[LAK] CsKO8BrCl [R3m, No. 160] (remark: doubtful: it includes the strain energy of another functional's geometry): formation energy referenced to the R-3m phases of CsKO8Cl2 and CsKO8Br2 = 0.672 meV/atom